DFT results

ordered SnS0.5Se1.5 (P-3m1), -3% biaxial strain in the (0001) plane by PBE+D3(BJ) → energy relative to the unstrained cell 18.59 meV/atom, mean in-plane stress, positive in tension -4.189 GPa
niggliite (PtSn), +2% uniaxial strain along [11-20], other dimensions held by PET-OMat-S (machine-learned potential) → energy relative to the unstrained cell 3.954 meV/atom, uniaxial stress, positive in tension 2.921 GPa
β-TaNO, +1.5% uniaxial strain along [100], other dimensions held by DFT-LDA → energy relative to the unstrained cell 3.221 meV/atom, uniaxial stress, positive in tension 6.965 GPa
ordered WS0.5Se1.5 (P2/m), +2% biaxial strain in the (001) plane, other dimensions held by GFN1-xTB (tight binding) → energy relative to the unstrained cell 9.415 meV/atom, mean in-plane stress, positive in tension 3.953 GPa
SnSi3 (R3m), +1.5% uniaxial strain along [0001] by GFN1-xTB (tight binding) → energy relative to the unstrained cell 1.991 meV/atom, uniaxial stress, positive in tension 1.707 GPa
ordered Sn0.125Si0.875C (R3m), +2% uniaxial strain along [11-20] by PET-OMAD-S (machine-learned potential) → energy relative to the unstrained cell 5.096 meV/atom, uniaxial stress, positive in tension 7.391 GPa
ordered In0.75Al0.25Sb0.5As0.5 (C2), -1.6% biaxial strain in the (100) plane by r²SCAN → energy relative to the unstrained cell 3.847 meV/atom, mean in-plane stress, positive in tension -1.295 GPa
ordered Sn1.5Ge0.5C (P6_3mc), -1.5% biaxial strain in the (11-20) plane by GGA-PBEsol (remark: doubtful) → energy relative to the unstrained cell 5.293 meV/atom
ordered CeCl1.5Br1.5 (Pm), -3.6% uniaxial strain along [010] by PET-OMat-S (machine-learned potential) → energy relative to the unstrained cell 2.971 meV/atom, uniaxial stress, positive in tension -0.893 GPa
SiO2 (P2_12_12_1), -1.5% biaxial strain in the (100) plane by Vashishta (force field) → energy relative to the unstrained cell 1.442 meV/atom, mean in-plane stress, positive in tension -1.130 GPa
CuAu-I ordered InGaAs2 (P-4m2), +3% uniaxial strain along [110] by GGA-PBE → energy relative to the unstrained cell 4.028 meV/atom, uniaxial stress, positive in tension 1.750 GPa
LaSbTe (P4/nmm), +1.6% biaxial strain in the (110) plane, other dimensions held by GGA-PBE → energy relative to the unstrained cell 6.576 meV/atom, mean in-plane stress, positive in tension 1.988 GPa
A15 V3Ga, +0.75% uniaxial strain along [001] by PET-OMat-S (machine-learned potential) → energy relative to the unstrained cell 0.000 meV/atom, uniaxial stress, positive in tension -0.081 GPa
ordered Ga0.5Al0.5P (P-4m2), -1.2% biaxial strain in the (110) plane by PW91 → energy relative to the unstrained cell 2.537 meV/atom, mean in-plane stress, positive in tension -1.642 GPa
ordered Hf0.5Ti0.5MoO4 (P2/m), +0.5% uniaxial strain along [001] by SevenNet-l3i5 (machine-learned potential) → energy relative to the unstrained cell 0.100 meV/atom, uniaxial stress, positive in tension 0.524 GPa
ordered Ta0.5Nb0.5As (Imm2), +1% biaxial strain in the (001) plane by r²SCAN → energy relative to the unstrained cell 3.570 meV/atom, mean in-plane stress, positive in tension 3.339 GPa
wurtzite Si0.5Ge0.5 (P6_3mc), -1.2% uniaxial strain along [11-20] by GFN1-xTB (tight binding) → energy relative to the unstrained cell 1.168 meV/atom, uniaxial stress, positive in tension -1.351 GPa
rutile TiO2 (P4_2/mnm), -3% biaxial strain in the (100) plane by DFT-LDA → energy relative to the unstrained cell 16.73 meV/atom, mean in-plane stress, positive in tension -8.989 GPa
ordered PdGe0.5Si0.5 (P2_1), -1.5% biaxial strain in the (100) plane by GGA-PBEsol (remark: doubtful) → energy relative to the unstrained cell 3.014 meV/atom
ordered MoS0.5SeTe0.5 (P3m1), +4.5% shear strain between [11-20] and [0001] by DFT-LDA → energy relative to the unstrained cell 2.475 meV/atom, shear stress 0.834 GPa
BiSbTe (P3m1), +4.5% uniaxial strain along [1-100] by PET-MAD-S 1.6 (machine-learned potential) → energy relative to the unstrained cell 6.066 meV/atom, uniaxial stress, positive in tension 1.368 GPa
HfO2 (Pca21), -1.6% uniaxial strain along [010] by GGA-PBEsol → energy relative to the unstrained cell 2.957 meV/atom, uniaxial stress, positive in tension -5.134 GPa
ordered AlP0.2As0.8 (R3m), +0.5% biaxial strain in the (0001) plane by PET-OMat-S (machine-learned potential) → energy relative to the unstrained cell 0.565 meV/atom, mean in-plane stress, positive in tension 0.781 GPa
Ga2AlN2As (P3m1), +3.6% uniaxial strain along [11-20] by MACE-MPA-0 (machine-learned potential) → energy relative to the unstrained cell 6.237 meV/atom, uniaxial stress, positive in tension 3.882 GPa
Cs4BaBr6 (R-3c), +3.6% uniaxial strain along [11-20], other dimensions held by GGA-PBE → energy relative to the unstrained cell 2.245 meV/atom, uniaxial stress, positive in tension 0.402 GPa
Fe3Ni3Se8 (C2/m), -4.5% biaxial strain in the (001) plane by DFT-LDA (remark: doubtful) → energy relative to the unstrained cell 46.02 meV/atom
ordered Hf0.25Zr0.25Ti0.5O2 (C222), +2% biaxial strain in the (100) plane, other dimensions held by r²SCAN → energy relative to the unstrained cell 11.96 meV/atom, mean in-plane stress, positive in tension 7.612 GPa
antimonselite (Sb2Se3), -1.5% biaxial strain in the (100) plane by r2SCAN+D3(BJ) → energy relative to the unstrained cell 3.027 meV/atom, mean in-plane stress, positive in tension -1.156 GPa
ordered In0.75Ga0.25P (P-43m), -3% uniaxial strain along [111], other dimensions held by PET-MAD-S 1.6 (machine-learned potential) → energy relative to the unstrained cell 9.253 meV/atom, uniaxial stress, positive in tension -4.117 GPa
In3Ga2Al2As7 (R3m), +1% biaxial strain in the (0001) plane by PET-OMat-S (machine-learned potential) → energy relative to the unstrained cell 1.882 meV/atom, mean in-plane stress, positive in tension 1.148 GPa
ordered Mg0.5Zn0.5Se (P3m1), +1% uniaxial strain along [1-100] by MACE-MPA-0 (machine-learned potential) → energy relative to the unstrained cell 0.448 meV/atom, uniaxial stress, positive in tension 0.563 GPa
ordered Cd0.2Zn0.8Se (I-4m2), +1.6% uniaxial strain along [110], other dimensions held by PET-OMat-S (machine-learned potential) → energy relative to the unstrained cell 1.463 meV/atom, uniaxial stress, positive in tension 1.160 GPa